Simulation summary

[DFT-HSE06] CaTeF6 (C2/m) (remark: doubtful): me* = 1.11 m_0
[mBJ] InIrS (No. 31) (remark: doubtful): me* = 1.71 m_0
[AM05] ScAuO2 (R-3m): me* = 0.61 m_0
[DFT-PBEsol] Cd₂S₃SeZn₂ (No. 35): me* = 0.12 m_0
[DFT (LDA)] Mg₄STe₃ (No. 38): me* = 0.23 m_0
[rMS-RPBEl] Au₃CsTe₂ (No. 164): me* = 0.51 m_0
[DFT-r2SCAN] BeCs₂K₂Sb₂ (No. 166): me* = 0.29 m_0
[DFT (LDA)] Ca₄Po₃Te (No. 221): me* = 0.29 m_0
[PBEsol+D3] BaGaOP (No. 156): me* = 0.29 m_0
[DFT-PBEsol] AgAu₂ClSe₃Te (No. 8): me* = 0.42 m_0
[DFT-PBEsol] Mg2ZnSn3O6 (Fmm2): me* = 0.30 m_0
[DFT-HSE06] Mg4ZnS5 (I4/m): me* = 0.38 m_0
[DFT-PBEsol] AlGaPSb (No. 25) (remark: doubtful: the gap is so narrow that the bands may be inverted): me* = 0.15 m_0
[r2SCAN+D3(BJ)] KHCl2 (I4/mcm): me* = 0.42 m_0
[EV93] BiCdCl₆Cs (No. 149) (remark: doubtful): me* = 1.47 m_0
[DFT (LDA)] KLi₂RbSe₂ (No. 99): me* = 0.26 m_0
[HISS] SrCaMgAsP (Cmc21): me* = 0.34 m_0
[optB88-vdW] SbNTe (P21/c) (remark: doubtful: the cell isn't fully relaxed): me* = 0.74 m_0
[PBEsol+D4+SOC] As₂Na₂Th (No. 164): me* = 0.53 m_0
[LAK] As₂BeMgP₂Sn₂ (No. 1) (remark: doubtful): me* = 0.26 m_0
[DFT-PBEsol] FrInTe₂ (No. 194) (remark: doubtful): me* = 0.28 m_0
[MS2] Be₂Br₅ClCs₂ (No. 8): me* = 0.39 m_0
[BEEF-vdW] GaRbTe₂ (No. 140): me* = 0.34 m_0
[DFT-r2SCAN] Br₂HgI₂Ti₂ (No. 12) (remark: doubtful: the gap is so narrow that the bands may be inverted): me* = 1.22 m_0
[DFT-r2SCAN] AgBi₂RbS₄ (No. 5): me* = 0.36 m_0
[DFT-PBEsol] Ba₅O₂Se₄Sr (No. 12) (remark: doubtful): me* = 0.51 m_0
[DFT-r2SCAN] Mg₂Te₇Zn₅ (No. 160): me* = 0.14 m_0
[DFT-r2SCAN] BaNa₂Sb₂Sr (No. 115): me* = 0.21 m_0
[DFT-PBEsol] Ba2SrH3O3Br3 (R3): me* = 0.35 m_0
[r2SCAN-L] CsGeS₂Te (No. 1) (remark: doubtful): me* = 0.65 m_0
[WC] BaO₃Pd (No. 12) (remark: doubtful): me* = 1.05 m_0
[DFT (LDA)] As₂BGa₂InP₂ (No. 8) (remark: doubtful: the gap is so narrow that the bands may be inverted): me* = 0.08 m_0